DFT results

| Formula | Symmetry | System | Method | Remark | Summed spin population Σρ(F) [electrons] | Summed spin population Σρ(Ga) [electrons] | Summed spin population Σρ(Ge) [electrons] | Summed spin population Σρ(N) [electrons] |
|---|---|---|---|---|---|---|---|---|
| wurtzite GaN | P63mc | Ge on Ga's site next to interstitial F, charge +1, spin 1/2, about C1 symmetry | DD-PBE0 on HSE06 geometries | this charge is never the stable one | 0.07 | -0.01 | 0.00 | 0.94 |